crystal; space group; system; theory; result
Fe3Ir3Co8; Cmmm; -1.5% uniaxial strain along [010]; PBEsol; "a-axis length 3.618 Å; lattice constant b 24.45 Å; c-axis length 3.589 Å; crystallographic density Dx 12.72 g/cm³; average nearest-neighbor distance 2.457 Å; minimum first-shell coordination distance d_min of Ir 2.516 Å"
NaBiW2Se8; C2/m; -; HSE06; "crystallographic density Dx 6.361 g/cm³; average nearest-neighbor distance 2.475 Å; a-axis length 12.83 Å; lattice constant b 13.84 Å; c-axis length 9.041 Å; interaxial angle β in the conventional cell 126.8 degrees"